DFT results

interstitial O at the coincidence interface of Si-terminated CoSi2(111) with bcc Ta(110), minimum-energy site, one solute / 1.22 nm², 5:8 surface supercell match, θ = 24.7°, Ta strains 0.5% and -1.5%; r2SCAN (remark: an idealized interface, with no sites tried inside the Ta); d_min(O-Ta) at the O solute 2.00 angstrom; Bader charge of the O solute -1.38 e; oxygen solute atomic volume from Voronoi analysis 11.3 Å^3
interfacial O in the Rh(111)/Ta-TaN(0001) coincidence interface (Ta-terminated TaN, WC structure type), ground-state solute site, one solute per 1.00 nm² of interface, lattice-matched at 16:13 surface cells with a 13.9° twist, TaN strained by 1.5% and 1.5%; r2SCAN (remark: an idealized interface, with no sites tried inside the TaN); d_min(O-Ta) at the O solute 1.99 angstrom; d_min(O-Rh) at the O solute 2.56 angstrom; d_min(O-N) at the O solute 2.64 angstrom; Bader charge of the O solute -1.24 e; Hirshfeld magnetic moment of the O solute 0.00 μB; oxygen solute atomic volume from Voronoi analysis 10.9 Å^3